1. Sc₁₁Ga₁₀ (I4/mmm): r²SCAN ratio of the second-greatest to the greatest of the three principal plasma energies 1, share of sunlight that a flat surface absorbs 41 %, transmittance of daylight through a film 10 nm thick 30 %, plasmonic quality −ε1/ε2 at 633 nm 0.34, reflectance at 633 nm 59 %, contrast of the reflectance between polarisations at 633 nm 7 points
2. CaMg₄Ir (Cmcm): r²SCAN ratio of the second-greatest to the greatest of the three principal plasma energies 0.91, share of sunlight that a flat surface absorbs 26 %, transmittance of daylight through a film 10 nm thick 35 %, plasmonic quality −ε1/ε2 at 633 nm 1.24, reflectance at 633 nm 74 %, contrast of the reflectance between polarisations at 633 nm 2 points